According to CAM-B3LYP, PtSnSe in Pca2<sub>1</sub> has a computed band gap of 2.84 eV.
According to r2SCAN, wurtzite-kesterite Cu<sub>2</sub>ZnSiS<sub>4</sub> (+1% uniaxial strain along [100]) has a computed smallest direct gap of 2.081 eV. Measurements on unstrained Cu2ZnSiS4 (wurtz-stannite, Pmn21) find a smallest direct gap of 3.39 eV (single crystal, E perpendicular to c, extrapolated to 0 K, piezoreflectance).